Calculated properties

compound & space group & system & method & remark & E$_{surf}$ [J/m2] \\
\hline
ZnAlNOF6 & Pnma & (101) surface & r²SCAN+rVV10 & - & 0.60 \\
Ba$_{2}$SrO$_{3}$ & Immm & (105) surface plane & r²SCAN & - & 0.53 \\
YMnCu4 & F-43m & (110) surface & r²SCAN & - & 1.59 \\
Ba8Fe7GaSi4O28 & P1 & (-111) surface & r²SCAN+U & - & 0.83 \\
RbBiO$_{2}$ & C2/c & (010) surface plane & r²SCAN & - & 0.18 \\
NiSnO3 & R3c & (0001) surface & r²SCAN+U & may be polar & 1.88 \\
SnGe$_{2}$Si & I$\bar{4}$2d & (103) surface plane & r²SCAN & - & 1.10 \\
NiAs-type BaO & P6$_{3}$/mmc & (10$\bar{1}$2) surface plane & r²SCAN & - & 0.65 \\
LiAl3Si6 & Cmmm & (010) surface & r²SCAN & - & 0.62 \\
In2Al3BiSb4 & R3m & (0001) surface & r²SCAN+rVV10 & may be polar & 0.80 \\
Te$_{2}$Se & P2$_{1}$/c & (012) surface plane & r²SCAN & - & 0.08 \\
Rb$_{2}$BiNbO$_{6}$ & Fm$\bar{3}$m & (211) surface plane & r²SCAN & - & 0.58 \\
Ti$_{7}$WN$_{8}$ & Fm$\bar{3}$m & (100) surface plane & GGA-PBEsol & - & 1.48 \\
Cs$_{2}$TlAsTe$_{3}$ & P2$_{1}$3 & (100) surface plane & r²SCAN+rVV10 & - & 0.25 \\
Sc$_{3}$Os$_{2}$IrGe$_{2}$B & Amm2 & (131) surface plane & r²SCAN & - & 2.01 \\
CaBiAlTiO$_{6}$ & Pc & (111) surface plane & r²SCAN & - & 1.21 \\